Calculated properties

When an adlayer of CH3C on Al/Rh-terminated RhAl(110) (1.01 nm² cell) is calculated with r2SCAN+rVV10//rev-vdW-DF2 (remark: not checked against measurements; at best metastable in rev-vdW-DF2; a forced packing, past saturation), the average formation energy per adsorbed species at 11.9 per square nanometre, relative to CH4 and H2 in the gas phase is 3.52 eV.
We ran r2SCAN+rVV10//rev-vdW-DF2 on the H-transfer step from adsorbed CH3CH2CH2CH2 to the Ru(10-11) surface, CH3CH2CH2CH2* → CH3CH2CH2CH* + H* (remark: the same calculation in rev-vdW-DF2 missed its lab check) and found that its activation barrier relative to the adsorbed reactant is 0.39 eV.
We ran HSE06 on r2SCAN geometries on an In atom (bonded to 6 O; 2.92 Å from the defect) at an O vacancy holding two H (charge +2; as one H on metal and a hydroxyl; the missing O was bonded to 2 In and 1 Ga; nearest metals Ga at 1.9 Å, In at 2.3 Å, In at 2.3 Å, Ga at 3.6 Å and In at 3.7 Å) in amorphous indium-gallium oxide (1:1 In:Ga) (remark: such values missed their lab check, which had only other elements; a learned potential made the glass) and found that its ¹¹⁵In quadrupole coupling C_Q (eQV_zz/h) is -207 MHz.
When a C atom (in C4F6; bonded to 2 F and C) of reacted hexafluorobutadiene (turned into C5H3F6 (with CH3 from the slab, on Si)) on α-cristobalite SiO2(101) with 2.4 OSiMe3 and 2.4 OH per nm² (coverage 0.61 per nm²) is calculated with HSE06 ΔSCF on r2SCAN+rVV10 geometries (remark: not checked against measurements; one of several forms of this termination; other products may be lower), the C 1s core-electron binding energy shift (ΔCEBE) relative to C bound to 2 F and C in an isolated C4F6 molecule is -1.66 eV.